First-principles data

* UIrSi₃ (space group I4mm, No. 107), substitutional palladium on the iridium site, 1 out of 5: OFR2 (remark: doubtful: it includes the strain energy of another functional's geometry) substitution energy 0.93 eV
* Sb2SSe2 (space group R3m), Cl substituting for S, 1 in 7: rVV10 substitution energy -0.40 eV
* Ti₃Se₂ (space group I4/mmm, No. 139), substitutional chlorine on the selenium site, 1 out of 10: HSE06+D3(BJ) (remark: doubtful: it includes the strain energy of another functional's geometry) substitution energy 0.35 eV
* Ti₄Rh₅Cu (space group P4/mmm, No. 123), substitutional cobalt on the copper site, 1 out of 4: PET-OMat-S (machine-learned potential) substitution energy 0.75 eV
* HfMnAu₄ (space group P4/mmm, No. 123), substitutional scandium on the hafnium site, 1 out of 4: PBEsol substitution energy -0.81 eV
* Ga3AlSeTe5 (space group Cm), S substituting for Se, 1 in 5: PBEsol substitution energy -0.15 eV
* Ag2CdGeS4 (space group Pmn21), Ga substituting for Ag, 1 in 8: BEEF-vdW (remark: doubtful: it includes the strain energy of another functional's geometry) substitution energy 0.25 eV
* Ba₃SrNb₂O₉ (space group P3̄m1, No. 164), substitutional lutetium on the barium site (12-fold site), 1 out of 9: r2SCAN+D3(BJ)-ATM (remark: doubtful: the cell's symmetry or starting geometry may have kept it from a lower structure) substitution energy 1.76 eV